According to DFT-HSE06, Zn on Al's site next to a vacancy of O in α-Al2O3 (space group R-3c) (charge 0, spin 1/2, about C1 symmetry, nucleus: O with 4 Al at 1.85 to 2.01 Å, 4.01 Å from the atom with the most spin) has an isotropic ¹⁷O HFCC of -27.0 MHz, an anisotropic ¹⁷O hyperfine coupling constant b (A∥ = a + 2b) of -4.56 MHz, an e²qQ/h for ¹⁷O of 2.93 MHz, an asymmetry of the EFG tensor of 0.66, a local spin population from Voronoi analysis of 0.031 electrons and an integrated s spin density inside the atomic PAW sphere of 0.003 electrons.

At the DFT-HSE06 level, the (Zr_Hf–V_O) defect complex in m-HfO2 (charge +1, spin 1/2, on the O site with 3 Hf at a mean 2.08 Å, about C1 symmetry, nucleus: O with 3 Hf at 2.06 to 2.10 Å, 3.62 Å from the atom with the most spin) shows an isotropic ¹⁷O HFCC of -10.1 MHz, an anisotropic ¹⁷O hyperfine coupling constant b (A∥ = a + 2b) of -2.96 MHz, an e²qQ/h for ¹⁷O of 0.75 MHz, an asymmetry of the EFG tensor of 0.75, a local spin population from Voronoi analysis of 0.042 electrons and an integrated s spin density inside the atomic PAW sphere of 0.001 electrons.

At the PBEsol on HSE06 geometries level, the (B_Mg–Li_Mg) defect complex in MgO (charge -1, spin 1/2, about Cs symmetry, nucleus: O with 6 Mg at 2.04 to 2.12 Å, 4.16 Å from the atom with the most spin, mean of 2 alike) shows an isotropic ¹⁷O HFCC of -14.4 MHz, an anisotropic ¹⁷O hyperfine coupling constant b (A∥ = a + 2b) of -0.27 MHz, an e²qQ/h for ¹⁷O of -0.25 MHz and a local spin population from Voronoi analysis of 0.004 electrons.

According to PBEsol on HSE06 geometries, the point defect Ti_La in hexagonal La2O3 (space group P-3m1, No. 164) (charge +2, spin 1/2, about Cs symmetry, nucleus: O with 1 Ti at 1.83 Å and 3 La at 2.57 to 2.79 Å, 2.97 Å from the atom with the most spin, mean of 2 alike) has an isotropic ¹⁷O HFCC of -3.15 MHz, an anisotropic ¹⁷O hyperfine coupling constant b (A∥ = a + 2b) of -6.77 MHz, an e²qQ/h for ¹⁷O of -1.20 MHz and a local spin population from Voronoi analysis of 0.043 electrons.

At the PBEsol on HSE06 geometries level, the point defect Y_Hf in zircon-type HfSiO4 (charge 0, spin 1/2, about C1 symmetry, nucleus: O with 1 Si at 1.66 Å and 2 Hf at 2.11 to 2.82 Å, with the most spin) (remark: the defect's images may have set the spin's place) shows an isotropic ¹⁷O HFCC of -28.8 MHz, an anisotropic ¹⁷O hyperfine coupling constant b (A∥ = a + 2b) of -61.9 MHz, an e²qQ/h for ¹⁷O of -5.73 MHz and a local spin population from Voronoi analysis of 0.394 electrons.

At the DFT-HSE06 level, the (Zr_Si–Cu_i) defect complex in α-quartz SiO2 (space group P3_221, No. 154) (charge 0, spin 1/2, about C1 symmetry, nucleus: O with 1 Si at 1.59 Å and 1 Zr at 1.99 Å, 2.69 Å from the atom with the most spin) (remark: this charge is never the stable one) shows an isotropic ¹⁷O HFCC of -27.7 MHz, an anisotropic ¹⁷O hyperfine coupling constant b (A∥ = a + 2b) of -12.6 MHz, an e²qQ/h for ¹⁷O of -2.76 MHz, an asymmetry of the EFG tensor of 0.38, a local spin population from Voronoi analysis of 0.093 electrons and an integrated s spin density inside the atomic PAW sphere of 0.003 electrons.

At the DFT-HSE06 level, Pd on Ga's site in β-Ga2O3 (space group C2/m) (charge 0, spin 1/2, on the Ga site with 6 O at a mean 2.00 Å, about C1 symmetry, nucleus: O with 3 Ga at 1.88 to 2.10 Å and 1 Pd at 2.06 Å, 2.06 Å from the atom with the most spin) shows an isotropic ¹⁷O HFCC of -20.3 MHz, an anisotropic ¹⁷O hyperfine coupling constant b (A∥ = a + 2b) of -4.80 MHz, an e²qQ/h for ¹⁷O of -2.95 MHz, an asymmetry of the EFG tensor of 0.68, a local spin population from Voronoi analysis of 0.024 electrons and an integrated s spin density inside the atomic PAW sphere of 0.002 electrons.

According to PBEsol on HSE06 geometries, Cr on Hf's site in HfZrO4 (space group Pc) (polar orthorhombic phase, Hf and Zr in alternate (001) planes, charge 0, spin 1, about C1 symmetry, nucleus: O with 1 Cr at 1.97 Å, 2 Zr at 2.15 to 2.28 Å and 1 Hf at 2.40 Å, 1.97 Å from the atom with the most spin) has an isotropic ¹⁷O HFCC of 2.67 MHz, an anisotropic ¹⁷O hyperfine coupling constant b (A∥ = a + 2b) of 3.25 MHz, an e²qQ/h for ¹⁷O of -2.80 MHz and a local spin population from Voronoi analysis of -0.013 electrons.

According to DFT-HSE06, the point defect Os_Zr in monoclinic ZrO2 (space group P2_1/c, No. 14) (charge 0, spin 1, about C1 symmetry, nucleus: O with 1 Os at 2.04 Å and 2 Zr at 2.11 to 2.18 Å, 2.04 Å from the atom with the most spin) has an isotropic ¹⁷O HFCC of -1.03 MHz, an anisotropic ¹⁷O hyperfine coupling constant b (A∥ = a + 2b) of -4.75 MHz, an e²qQ/h for ¹⁷O of -4.74 MHz, an asymmetry of the EFG tensor of 0.23, a local spin population from Voronoi analysis of 0.058 electrons and an atomic p spin population ρp (PAW sphere) of 0.032 electrons.

At the r2SCAN on HSE06 geometries level, Ni on Si's site in Si2N2O (space group Cmc21) (charge -2, spin 1, about C1 symmetry, nucleus: O with 1 Si at 1.57 Å and 1 Ni at 1.88 Å, 1.88 Å from the atom with the most spin) (remark: in a test radical the isotropic part was over 25% off the all-electron value) shows an isotropic ¹⁷O HFCC of -16.8 MHz and an anisotropic ¹⁷O hyperfine coupling constant b (A∥ = a + 2b) of -2.67 MHz.

At the PBEsol on HSE06 geometries level, Ge on In's site next to Zn on In's site in bixbyite In2O3 (space group Ia-3) (charge +1, spin 1/2, on the In site with 6 O at a mean 2.18 Å and the In site with 6 O at a mean 2.19 Å, about C1 symmetry, nucleus: O with 1 Zn at 2.04 Å and 3 In at 2.24 to 2.27 Å, 2.61 Å from the atom with the most spin) (remark: a lower, rearranged state exists) shows an isotropic ¹⁷O HFCC of -24.1 MHz, an anisotropic ¹⁷O hyperfine coupling constant b (A∥ = a + 2b) of -33.2 MHz, an e²qQ/h for ¹⁷O of -3.85 MHz and a local spin population from Voronoi analysis of 0.214 electrons.

According to PBEsol on HSE06 geometries, the (Ca_Y–F_O) defect complex in cubic Y2O3 (space group Ia-3, No. 206) (charge +1, spin 1/2, on the Y site with 6 O at a mean 2.28 Å, about C1 symmetry, nucleus: O with 4 Y at 2.24 to 2.34 Å, 2.84 Å from the atom with the most spin) has an isotropic ¹⁷O HFCC of -5.09 MHz, an anisotropic ¹⁷O hyperfine coupling constant b (A∥ = a + 2b) of -15.8 MHz and a local spin population from Voronoi analysis of 0.105 electrons.

At the PBEsol on HSE06 geometries level, Ga on Ge's site in rutile GeO2 (space group P42/mnm) (charge 0, spin 1/2, about Cs symmetry, nucleus: O with 3 Ge at 1.89 to 1.90 Å, 2.64 Å from the atom with the most spin, mean of 2 alike) shows an isotropic ¹⁷O HFCC of -1.57 MHz, an anisotropic ¹⁷O hyperfine coupling constant b (A∥ = a + 2b) of -5.82 MHz, an e²qQ/h for ¹⁷O of 7.09 MHz and a local spin population from Voronoi analysis of 0.034 electrons.

At the r2SCAN on HSE06 geometries level, the (Sb_Sn–V_Sn) defect complex in rutile SnO2 (space group P4_2/mnm, No. 136) (charge -2, spin 1/2, about C1 symmetry, nucleus: O with 2 Sn at 2.06 to 2.09 Å, with the most spin) (remark: not fully relaxed; in a test radical the isotropic part was over 25% off the all-electron value) shows an isotropic ¹⁷O HFCC of -100 MHz and an anisotropic ¹⁷O hyperfine coupling constant b (A∥ = a + 2b) of -125 MHz.

According to r2SCAN on HSE06 geometries, Cu on Zn's site next to Na on Zn's site in wurtzite ZnO (space group P63mc) (charge 0, spin 1, about Cs symmetry, nucleus: O with 1 Cu at 1.89 Å and 3 Zn at 2.02 to 2.04 Å, 1.89 Å from the atom with the most spin, mean of 2 alike) (remark: in a test radical the isotropic part was over 25% off the all-electron value) has an isotropic ¹⁷O HFCC of -25.9 MHz and an anisotropic ¹⁷O hyperfine coupling constant b (A∥ = a + 2b) of -15.3 MHz.